Calculated properties

compound	symmetry	system	functional	remark	surface formation energy [J m-2]	experimental value
FeCo<sub>2</sub>Se<sub>4</sub> (001) surface	#12	16.1 Å thick layer	DFT-PBE	-	0.98	-
Al<sub>2</sub>CO (11-20) surface	#187	3.5 Å thick layer	DFT-PBEsol	-	1.25	-
Ga<sub>3</sub>PAs<sub>2</sub> (11-20) surface	#156	5.9 Å thick layer	PET-OMat-S (machine-learned potential)	-	0.63	-
rock-salt CaTe	Fm-3m	(001) surface, 15.7 Å film	PW91	doubtful: it includes the strain energy of another functional's geometry	0.28	-
RuMo (11-20) surface	#166	9.7 Å thick layer	DFT-PBE	-	2.47	-
rock-salt HfC (001) surface	-	9.3 Å thick layer	DFT (LDA)	doubtful: it includes the strain energy of another functional's geometry	2.15	HfC (phase not stated): mean surface energy = 2.13 J/m² (1723 K, multiphase equilibrium)
ZrTi<sub>2</sub>N<sub>3</sub> (100) surface	#12	6.5 Å thick layer	PET-OMat-S (machine-learned potential)	-	0.94	-
Mg2ZnO3	Immm	(001) surface, 9.0 Å film	rigid-ion Morse (force field)	-	1.99	-
ordered In<sub>0.5</sub>Al<sub>0.5</sub>As<sub>0.5</sub>Sb<sub>0.5</sub> (11-20) surface	#160	6.6 Å thick layer	DFT-PBE	-	0.52	-
δ-WN (11-20) surface	-	8.6 Å thick layer	WC	doubtful: it includes the strain energy of another functional's geometry	2.01	-
α-GeTe (11-20) surface	#160	6.2 Å thick layer	SCAN	doubtful: it includes the strain energy of another functional's geometry	0.42	-
TiAl2	Cmmm	(010) surface, 12.2 Å film	DFT-PBEsol	doubtful: it includes the strain energy of another functional's geometry	1.75	-